Rb2Te2 [P-62m]; r2SCAN+rVV10; mean atomic volume 46.6 Å³/atom